r²SCAN+rVV10 predicts that the reaction GeH4(g) → GeH3* + H* (dissociative adsorption) at the two atoms of one dimer (bare Ge and bare Ge) on H/Si(001)-(2×1), H-covered everywhere but the reaction site (2.36 nm² cell) has a zero-point correction to the activation barrier (from the adsorbed state) of -0.05 eV, a zero-point correction to the transition-state energy (relative to the separated reactants) of -0.02 eV, a zero-point correction to the adsorption energy before reaction of 0.02 eV and a zero-point correction to the reaction energy (from the separated reactants to the product) of 0.04 eV.

PBEsol on HSE06 geometries predicts that interstitial Ta in beta-Si3N4 (space group P63/m) (charge 0, spin 1/2, about S6 symmetry, nucleus: Si with 4 N at 1.72 to 1.74 Å, 4.55 Å from the atom with the most spin, mean of 6 alike) has a net spin on the atom (in its Voronoi cell) of 0.001 electrons.

r²SCAN+rVV10//rev-vdW-DF2 gives Hf(HI)(NH) adsorbed on the Hf/N termination of HfN(100) (remark: the same calculation in rev-vdW-DF2 missed its lab check; the program warned about an electronic state; some starts fell apart, so it may be short-lived) a formation energy (against Hf(s), HI(g), NH3(g) and H2(g)) of -1.38 eV.

r²SCAN+rVV10 gives a single molybdenum adatom on Cu(111) whose surface layer is a quarter Pb (remark: the adatom is metastable, as it's lower once it enters or rearranges the surface; functionals disagree on its spin; the added element's arrangement is assumed) a distance to the nearest Cu atom (at its lowest site) of 2.58 Å, a height above the clean surface's outermost atom (at its lowest site) of 1.04 Å, a Bader charge (at its lowest site) of 0.37 e and a magnitude of its Hirshfeld spin moment (at its lowest site) of 3.38 μB.

RPBE on rescaled r²SCAN geometries predicts that an unsupported (0001) film with a thickness of 0.88 nm, made of niobium disilicide (NbSi2) (space group P6222) (4 atomic layers) (remark: not checked against measurements) has an excess energy over the bulk crystal (0 K) of 0.439 eV/atom and an excess energy per nominal surface area (0 K) of 2.08 J/m².

transition-state theory on HSE06-D3(BJ)//r²SCAN+rVV10 (no better than guessing on published processes) gives the initial uptake of MoOCl4 with no inhibitor on MoO3 (amorphous, OH: 4.1 nm⁻², Mo native oxide model) vs SiO2 (amorphous, OH: 4.1 nm⁻²) (precursor at 10 Pa) (remark: r2SCAN+rVV10 missed its lab check on sticking probabilities; first steps on ideal surfaces, not a film's selectivity; one patch of a glass that a learned potential made; the limits are for a further step that takes 1 s or no time; the slab has a lower form; this approach missed its lab check on selectivity; uptake on oxidised Mo is rough) a lower limit of log10 of the uptake rate on oxidised Mo over that on SiO2 (250 °C) of -8.6, a lower limit of log10 of the uptake rate on oxidised Mo over that on SiO2 (400 °C) of -9.5, a lower limit of log10 of the uptake rate on oxidised Mo over that on SiO2 (550 °C) of -10.1, a upper limit of log10 of the uptake rate on oxidised Mo over that on SiO2 (250 °C) of -3.1, a upper limit of log10 of the uptake rate on oxidised Mo over that on SiO2 (400 °C) of -2.3 and a upper limit of log10 of the uptake rate on oxidised Mo over that on SiO2 (550 °C) of -1.8.

HSE06 on r²SCAN geometries predicts that an O atom (bonded to 1 In, 1 Ga and 2 Zn at 1.83 to 2.17 Å) in amorphous InGaZnO4 with a low mass density of 5.24 g cm⁻³ (defect-free, quenched sample 2) (remark: such values missed their lab check; a learned potential made the glass; the sign means little, as η is near 1) has a quadrupole coupling C_Q of ¹⁷O of 3.31 MHz.

r²SCAN+rVV10//rev-vdW-DF2 gives the reaction CH2CHCH2O* → CH2CHCHO* + H* on Ru(0001) (remark: the same calculation in rev-vdW-DF2 missed its lab check) an activation barrier from the adsorbed reactant of 0.49 eV.

RPBE//r²SCAN+rVV10 gives the reaction In(CH3)2* → InCH3* + CH3* (decomposition of an adsorbed fragment; the group's CH3 moves to a surface Si atom that is three or more bonds from its site, and its In atom bonds to a surface Si atom that is two bonds from its site) at the two atoms of one dimer (Si-In(CH3)2 and Si-CH3) on Si(001)-(2×1), bare except at the reaction site (2.36 nm² cell) (remark: r2SCAN+rVV10 missed its lab check on barriers; the path was followed in a higher electronic state; the surface rearranged as it relaxed) an activation barrier of 0.24 eV and a reverse barrier of 1.50 eV.

CCSD(T)//ωB97X-D3(BJ) gives the gas-phase dissociative ionization e⁻ + InMe2(OH2) → InMe(OH2)⁺ + CH3 + 2 e⁻ (remark: not checked against measurements) a thermochemical threshold energy at 0 K of 7.93 eV.

DD-r²SCAN predicts that a silver interstitial (Ag_i) in 4H-silicon carbide (net spin 1 μB at charge 0 and 0 μB at charge -1, in a metastable form at charge -1) (remark: one charge is never the lowest (negative U); such values missed their lab check) has a relaxation energy (charge 0, from the geometry of charge -1) of 0.51 eV, a Huang Rhys factor (charge 0, from the geometry of charge -1) of 11, an effective phonon energy (charge 0, along the 0/-1 configuration coordinate) of 39 meV, a relaxation energy (charge -1, from the geometry of charge 0) of 0.47 eV, a Huang Rhys factor (charge -1, from the geometry of charge 0) of 10 and an effective phonon energy (charge -1, along the 0/-1 configuration coordinate) of 41 meV.

r²SCAN ΔSCF on r²SCAN+rVV10 geometries predicts that a C atom (bonded to O and 2 C; one of 2 alike) of intact adsorbed acetylacetone (enol) on clean InP(110) surface (coverage 0.68 per nm²) (remark: not checked against measurements; less sure, as electrons probably drifted into a level that the hole pulls down) has a core-level C 1s binding-energy shift (relative to C bonded to O and 2 C in gaseous Hacac, 1.25, 1.43 and 1.50 Å from its heavy neighbours) of -0.98 eV and a final-state (screening) part of the C 1s shift (relative to C bonded to O and 2 C in gaseous Hacac, 1.25, 1.43 and 1.50 Å from its heavy neighbours) of -2.55 eV.

r²SCAN+rVV10 gives polar o-ZrO2 co-doped with cation-site La (6.25%) and anion-site H (3.12%) (stress-free, one quasi-random Zr30La2O62H2 cell) a volume per cation site of 34.50 Å³ and a mean polar displacement of the anions from their fluorite sites of 0.280 Å.

DFT-r2SCAN gives the Σ5 (310)[001] symmetric tilt coincidence-site-lattice boundary in CsCl-type NiAl with Si occupying the Ni site (one solute atom per 0.78 nm²) (remark: not checked against measurements; the solute relaxes over 1 Å off that site) a segregation energy from a substitutional site in bulk NiAl (negative if bound) (most stable site) of -1.57 eV.

transition-state theory on r²SCAN+rVV10 predicts that the reaction N (adatom) + Sb (top layer) → N (top layer) + Sb (adatom) (an adatom's exchange into the top layer) on clean Si(001)-(2×1) with a top layer of Sb (2.36 nm² cell) (remark: not checked against measurements) has a log10 of the rate constant of crossing the barrier in s⁻¹ (from an intermediate, 400 °C) of 8.2, a log10 of the rate constant of crossing the barrier in s⁻¹ (from an intermediate, 600 °C) of 9.3, a log10 of the rate constant of crossing the barrier in s⁻¹ (from an intermediate, 800 °C) of 9.9 and a log10 of the rate constant of crossing the barrier in s⁻¹ (from an intermediate, 1000 °C) of 10.3.

ωB97M-V//r²SCAN+rVV10 predicts that the reaction Hf(HCOO)3* + F* → Hf vacancy + HfF(HCOO)3(g) at a top Hf atom (originally bonded to already come out onto the surface, 6.3 Å from its site, and has 6 F) on fluorinated (-111) surface of monoclinic HfO2 with 18.3 F atoms per nm² (in a rebuilt form of the surface, 1.31 nm² cell) (remark: not checked against measurements; the surface has many rebuilt forms, and lower ones may exist; the surface is metastable, as it has a lower form) has a desorption energy of the etch product of 4.26 eV.

transition-state theory on optB88-vdW//r²SCAN+rVV10 predicts that tricarbonyl(1,3-cyclohexadiene)ruthenium adsorbed on clean TiN(100) surface (1.16 nm² cell, gas at 10 Pa) (remark: not checked against measurements) has a log10 of the equilibrium fractional coverage by the intact molecule, ignoring reactions (250 °C) of -3.7.

ωB97M(2)//PBE0-D3(BJ) gives the gas-phase reaction Al(iPr-amd)Cl2 → Al(CH3)Cl2 + CH3CH(CH3)NC(CH3)NCHCH3 (iPr-amd: N,N'-diisopropylacetamidinate) (remark: the same calculation in ωB97M-V missed its lab check on main-group barriers; the saddle lies below the separated products; a bond opens before this saddle, over an unknown barrier) an activation enthalpy at 298 K (one step) of 258.2 kJ/mol.

rev-vdW-DF2//r²SCAN+rVV10 predicts that the reaction O-H* + PCl3 → O-PCl2* + HCl on a-Si2N2O with NH2, OH and NH surface densities of 1.7, 3.4 and 3.4 nm⁻² (1.18 nm² cell) (remark: r2SCAN+rVV10 missed its lab check on barriers; its edge-sharing tetrahedra may be unusually reactive; one patch of a glass that a learned potential made; the slab has a lower form) has an activation barrier (from the adsorbed state) of 0.93 eV and a transition-state energy (relative to the separated reactants) of 0.42 eV.

r²SCAN-D4/SMD//B3LYP-D4 gives Si–N bond rupture upon HCl attack on the silicon nitride model compound Si(NH2)3-NHSiH3 in aqueous media (3 further explicit waters, etchant at 1 mol/L, its parts already together, associative path) (remark: this method missed its lab check; the change with temperature is unreliable; probably overstates the barrier, as another protonated group would leave first; ωB97M-V's Si-N barriers are far below those from measured etch rates) a log10 of the Eyring rate per bond in s⁻¹ (80 °C, 1 mol/L of preassociated etchant) of -7.7.

RPBE//rev-vdW-DF2 predicts that CH3CH2CH2CH2 adsorbed on Rh(211) (remark: the same calculation in rev-vdW-DF2 missed its lab check) has a formation energy (against CH4(g) and H2(g)) of 3.05 eV.

r²SCAN + T-matrix and Boltzmann transport predicts that a tungsten interstitial (W_i) in carbon (C) (space group Fd-3m) (neutral) (remark: this method missed its lab check) has a threshold defect concentration (lowering the lattice thermal conductivity at 300 K by 10%) of 7.6e+17 cm⁻³ and a threshold defect concentration (lowering the lattice thermal conductivity at 300 K by 50%) of 1.1e+19 cm⁻³.

DFT-PBEsol predicts that the (101)[010] symmetric tilt grain boundary in β-Sn (remark: not checked against measurements; the cut leaves faces that lie above the crystal's plain ones) has a work of separation of 0.97 J/m².

transition-state theory on rev-vdW-DF2//r²SCAN+rVV10 predicts that tetrakis(tert-butoxo)hafnium adsorbed on a full inhibitor layer of butylphosphonic acid (bound by BuPO3H2 + OH* → PC4H10O3* + H2O; 3.3 per nm²), less one molecule per cell, on amorphous HfO2 with 6.7 OH per nm² (1.19 nm² cell) (remark: not checked against measurements; crowded by its periodic images; one patch of a glass that a learned potential made; with estimated vibrations) has a Arrhenius activation energy of molecular desorption (250 °C) of 0.96 eV, a log10 of the rate constant of molecular desorption in s⁻¹ (150 °C) of 9.4, a log10 of the rate constant of molecular desorption in s⁻¹ (250 °C) of 11.6 and a log10 of the rate constant of molecular desorption in s⁻¹ (350 °C) of 13.1.

HSE06-D3(BJ)//r²SCAN+rVV10 gives the reaction FC6H4NH2 → C6H5FN* + H* (by N-H scission, opening one of the surface's Si-O bonds) on methylated amorphous SiO2 with 2.8 Si-CH3/nm² and 1.4 OH/nm² (model of SiOCH) (1.45 nm² cell) (remark: r2SCAN+rVV10 missed its lab check on barriers; one patch of a glass that a learned potential made; the slab may have a lower form) an activation barrier (from the adsorbed state) of 1.45 eV and a transition-state energy (relative to the separated reactants) of 0.40 eV.

rev-vdW-DF2 on r²SCAN+rVV10 geometries gives one Ar atom in a-SiCN:H (21 at.% H, Si46N32C26H28) (at one cell's lowest site, centred 2.35 Å from the nearest atom of the undisturbed glass, closest contact Ar to H 2.39 Å) (remark: not checked against measurements; the glass is a bond-switching model) a solution energy (from the free gas, negative if bound) of -0.24 eV.

PBEsol on r²SCAN+rVV10 geometries gives perovskite SrSnO3 ((001) film at 0% biaxial strain, space group Pnma, pseudocubic axes a ≤ b) (remark: not checked against measurements) a mean Born effective charge of O along a of -2.27 e, a mean Born effective charge of O along b of -2.26 e and a mean Born effective charge of O along c of -2.28 e.

DFT-r2SCAN gives a Ga atom (bonded to 4 O; 2.37 Å from the defect) at interstitial H (charge -1; as a hydroxyl; nearest metals Zn at 2.4 Å, Ga at 2.4 Å, Zn at 2.4 Å, Zn at 2.7 Å and Zn at 2.7 Å) in Ga-Zn-O in the amorphous phase (Ga:Zn at. ratio 1:2) (remark: not checked against measurements; a learned potential made the glass; metals trap two of the electrons, and in HSE06 such forms are almost never as stable as charge +1; without the cell's charged background, about 0.2 eV higher per unit of positive charge; with the core hole its sign may differ) an initial-state Ga 1s binding-energy shift (relative to its element's mean in the defect-free film) of 0.01 eV and an initial-state Ga 1s binding-energy shift (relative to the same atom without the defect) of 0.12 eV.

transition-state theory with Eckart tunneling on ωB97M-V//ωB97X-D3(BJ) predicts that the gas-phase ligand exchange B(CH3)3 + Si2H6 → BH(CH3)2 + CH3SiH2SiH3 (remark: not checked against measurements) has a log10 of the rate constant in cm³ molecule⁻¹ s⁻¹ (100 °C, high-pressure limit) of -31.1, a log10 of the rate constant in cm³ molecule⁻¹ s⁻¹ (200 °C, high-pressure limit) of -27.7, a log10 of the rate constant in cm³ molecule⁻¹ s⁻¹ (300 °C, high-pressure limit) of -25.4 and a log10 of the rate constant in cm³ molecule⁻¹ s⁻¹ (400 °C, high-pressure limit) of -23.7.

HSEsol predicts that Ti on Ga's site in wurtzite GaN (space group P63mc) (in its lowest form at each charge) (remark: not checked against measurements) has a lowest principal value of the elastic dipole (positive if it expands the crystal) (charge 0) of 2.5 eV, a middle principal value of the elastic dipole (positive if it expands the crystal) (charge 0) of 4.4 eV and a highest principal value of the elastic dipole (positive if it expands the crystal) (charge 0) of 6.3 eV.

HSE06 + transition-state theory with a kT/h prefactor predicts that a near-interface Ge dangling-bond defect backed by one Ge and two Si at SiO2 on relaxed Si0.75Ge0.25(001) (0.9 Å into the Si0.75Ge0.25 from interface 1, total charge +1, reaction: Ge-H + H on an anion → bare Ge + H2) (remark: one path at one site in one model; this method missed its lab check) has a log10 of the zero-point-corrected reverse rate per second (at 125 °C) of 7.3 and a log10 of the zero-point-corrected reverse rate per second (at 400 °C) of 9.8.

r²SCAN with HSE06 band edges predicts that a lithium interstitial (Li_i) in ceria (CeO2) (space group Fm-3m) (in the growth that favours it most, with chemical potentials relative to the elements of -1.33 eV for Li) (remark: a lower state may be missing; not checked against measurements) has a formation energy with Fermi level at valence band top (charge +1) of -1.81 eV and a formation energy with Fermi level in mid gap of 0.00 eV.